Calculated properties

Compound & Space group & Functional & Electronic permittivity by r2SCAN & observed \\
\hline
AlTe & P-3m1 & DFT-r2SCAN & 7.08 & - \\
Al$_2$In$_2$LiAs$_3$Se$_2$ & I$\bar{4}$m2 & DFT-r2SCAN & 7.45 & - \\
Zr$_2$PdZn$_{11}$Ba$_{12}$S$_{28}$ & Fmm2 & DFT-r2SCAN & 5.79 & - \\
ScLiS$_2$ & Pmmn & DFT-r2SCAN & 6.37 & - \\
RbF & P6$_3$/mmc & DFT-r2SCAN & 2.07 & RbF (rocksalt, Fm-3m): electronic permittivity = 1.86 (long-wavelength electronic) \\
scheelite WSrO$_4$ & - & DFT-r2SCAN & 3.34 & - \\
AlLi$_3$P$_2$ & Cmce & DFT-r2SCAN & 6.28 & - \\
Mg$_3$Se$_2$S & I$\bar{4}$m2 & DFT-r2SCAN & 4.09 & - \\
TaBO$_4$ & I4$_1$/a & DFT-r2SCAN & 5.30 & - \\
CoSiTe & P2$_1$/c & DFT-r2SCAN & 22.45 & - \\
ordered Mg$_{0.8}$Zn$_{0.2}$O & C2/m & DFT-r2SCAN & 3.28 & - \\
Si$_7$C$_7$H$_9$ & Cm & DFT-r2SCAN & 3.87 & - \\
MgBAsO$_5$ & P2$_1$/c & DFT-r2SCAN & 3.46 & - \\
NbO$_5$As & P4/n & DFT-r2SCAN & 4.07 & - \\
Pb$_5$TlCs$_6$Br$_{18}$ & P$\bar{1}$ & DFT-r2SCAN & 4.87 & - \\
NaY5W12O32 & P2/m & DFT-r2SCAN & 5.27 & - \\
Zr$_{16}$Hf$_4$O$_{37}$S & P1 & DFT-r2SCAN & 5.84 & - \\
NdAlO3 & Imma & DFT-r2SCAN & 4.24 & - \\
Sr$_3$As$_4$ & Fdd2 & DFT-r2SCAN & 9.70 & - \\
Li2PbZn3O6 & P31m & DFT-r2SCAN & 4.66 & - \\
Cd$_3$MgLi$_6$Sb$_2$O$_{12}$ & P2 & DFT-r2SCAN & 3.77 & - \\
HfS$_3$ & P2$_1$/m & DFT-r2SCAN & 6.80 & - \\
TiNaS$_4$ & C2/c & DFT-r2SCAN & 6.67 & - \\
Sn$_2$PbO$_4$ & P4$_2$/mbc & DFT-r2SCAN & 6.44 & - \\